transition-state theory on r2SCAN+rVV10 run on a-SiO2 with an OH site density of 4.1 sites/nm², bis(ethylcyclopentadienyl)ruthenium adsorbed on a full inhibitor layer of benzotriazole (bound by benzotriazole + OH* → C6H4N3* + H2O; 2.1 per nm²), less one molecule per cell,, 1.45 nm² surface unit cell (remark: not checked against measurements; a better pose may have been missed; one patch of a glass that a learned potential made; the reference layer relaxed to a lower form; the slab has a lower form; with estimated vibrations) finished: Arrhenius activation energy of molecular desorption (250 °C) = 0.77 eV, log10 of the prefactor of molecular desorption in s⁻¹ (250 °C) = 18.2, log10 of the rate constant of molecular desorption in s⁻¹ (150 °C) = 9.1, log10 of the rate constant of molecular desorption in s⁻¹ (250 °C) = 10.9, log10 of the rate constant of molecular desorption in s⁻¹ (350 °C) = 12.0